DFT results

Calculations on Ba₂Cu₂O₃ (barium copper oxide) (C2/m, no. 12) with AMSET (on r²SCAN's bands) yield an electron mobility (μe) in the PD of 8.1 cm² V⁻¹ s⁻¹ and a hole mobility in the photodiode of 0.6 cm² V⁻¹ s⁻¹.